Calculated properties

Compound & Symmetry & Case & Method & Remark & Result \\
\hline
Si-terminated fluorite CoSi2(111) roughened by 0.5 monolayer of its own atoms on random lattice sites & - & slab cut with its surface layer 0.77 Å above the adjacent (Co) layer, cell cross section 147 Å², mean of 2 samples & r²SCAN + Boltzmann transport & this method missed its lab check on pure metals; a lower electronic state was found but not used & diffuseness 1 - p of electron scattering (share of drift momentum lost, 0 if specular) 0.790; added resistivity times thickness per surface of a thick film 14.91 μΩ cm nm \\
CH$_3$CH$_2$CHC* → CH$_2$CH$_2$CHC* + H* on Ru(0001) & - & - & RPBE//rev-vdW-DF2 & not checked against measurements & reaction energy (each species adsorbed separately) 0.21 eV \\
zinc-blende Si$_{0.5}$Ge$_{0.5}$ & F$\bar{4}$3m, No. 216 & hydrogen interstitial complexed with an oxygen interstitial ($\mathrm{H_{i}}$–$\mathrm{O_{i}}$), ordered alloy, charge state -1, Cs symmetry & RPBE at r²SCAN's lattice & - & bond length H-Si (at the defect, 64-site cell, one k-point) 1.623 Å; bond length O-Si (at the defect, 64-site cell, one k-point) 1.656 Å \\
amorphous TiO2 with 4.1 OH per nm² & - & reaction O-H* + Ti(NMe2)4 → O-Ti(NMe2)3* + HNMe2 (Ti(NMe2)4 = tetrakis(dimethylamido)titanium) at a full inhibitor layer of aniline (bound by aniline + OH* → C6H6N* + H2O; 2.7 per nm²), 1.46 nm² cell, gas at 10 Pa & transition-state theory on r²SCAN+rVV10 & not checked against measurements; a surface atom is drawn up, over an unknown barrier; one patch of a glass that a learned potential made; the top may be a constrained point on the way into the layer; with estimated vibrations & log10 of the reverse rate constant in s⁻¹ (250 °C) 4.6 \\
GaN in the flat-layer P6_3/mmc-type hexagonal structure (planarity imposed), 8.33% of cation sites occupied by B & - & on a wurtzite-phase (0001) template at -1% epitaxial strain, single quasirandom Ga$_{44}$B$_4$N$_{48}$ supercell & GGA-PBEsol & not checked against measurements & lattice constant a 3.098 Å; lattice constant c 5.358 Å \\
InP:Se (F-43m, [Se] = 1.2×10²¹ cm⁻³, 6.25% of the P sublattice) & - & neutral dopants in a periodic supercell, lattice constants fixed at the undoped r2SCAN+rVV10 values, without SOC & HSE06 on r²SCAN geometries & this method missed its lab check & calculated change in the band gap on doping (between the host-like band edges) -0.060 eV \\
monoclinic HfO$_2$ & P2$_1$/c, No. 14 & ruthenium atom occupying a hafnium lattice site ($\mathrm{Ru_{Hf}}$), charge +1, spin 3/2, about C1 symmetry, nucleus: Ru with 6 O at 1.87 to 2.06 Å, part of the defect and with the most spin & r²SCAN on HSE06 geometries & not checked against measurements & quadrupole coupling eQVzz/h of ¹⁰¹Ru 54.7 MHz \\
amorphous In-Ga-Zn oxide (In:Ga:Zn = 4:1:1) & - & O atom (bonded to 3 In and 1 Ga; 3.12 Å from the defect) at interstitial H (charge -1; as a hydroxyl; nearest metals Ga at 2.5 Å, In at 2.6 Å, In at 2.7 Å, Ga at 2.8 Å and In at 3.1 Å) & LAK on r²SCAN geometries & such values missed their lab check; a learned potential made the glass; metals trap two of the electrons, and in HSE06 such forms are almost never as stable as charge +1; includes a lasting rearrangement of the glass & quadrupole coupling C_Q of ¹⁷O -1.40 MHz \\
an isolated pair of neutral Zr and Te atoms & - & lowest electronic state found, positive if the Te end is positive & scalar-relativistic r²SCAN & - & dipole moment (2.4 Å apart) -5.19 D \\
amorphous HfO2 and amorphous SiO2 between TiN(001) electrodes with 1.7 more O per nm² & - & O atom (bonded to 1 Al at 1.86 Å and 2 Hf at 2.07 to 2.09 Å; bonded to the added Al; 1.9 Å into the amorphous HfO2 from the electrode's outer plane) at Al on Ti's site (in the electrode's outer plane against the amorphous HfO2) in a stack & LAK ΔSCF on r²SCAN geometries & atoms' shifts narrowly missed their lab check; one small model of the interface; the shift's zero is unsure by a few tenths of an eV & core-level O 1s binding-energy shift (relative to the mean line 3 to 5.5 Å from the metal in the amorphous HfO2 without the defect) -0.60 eV \\
amorphous InGaZnO$_4$ generated with a cooling rate of 270 K/ps & - & Ga atom (neighbours O at 1.82, 1.86, 1.86 and 1.86 Å; nearest metal Zn at 2.97 Å; 4.38 Å from the defect) at an O vacancy (charge +1; the missing O was bonded to 2 In and 1 Zn; nearest metals Zn at 1.9 Å, In at 2.2 Å, In at 2.5 Å, Zn at 2.8 Å and Zn at 3.1 Å) & r²SCAN & not checked against measurements; a learned potential made the glass; this method's Ga and In couplings were 30 to 70% too small in two measured radicals; the isotropic part lacks core polarization; this form is never the stable one in HSE06 & isotropic ⁶⁹Ga hyperfine coupling 41.7 MHz; principal ⁶⁹Ga hyperfine value (smallest in size) 39.1 MHz; principal ⁶⁹Ga hyperfine value (middle in size) 39.8 MHz; principal ⁶⁹Ga hyperfine value (largest in size) 46.1 MHz \\
Si(CH$_3$)$_2$(N(C(CH$_3$)(NCH$_3$))(CH$_3$))* on Cu(111) & - & - & rev-vdW-DF2 & - & shortest bond from adsorbate N to surface Cu 2.06 Å; shortest bond from adsorbate Si to surface Cu 2.43 Å; longest C-N bond length within the adsorbate 1.47 Å; C-C bond length within the adsorbate 1.51 Å; N-Si bond length within the adsorbate 1.84 Å; longest Si-C bond length within the adsorbate 1.91 Å \\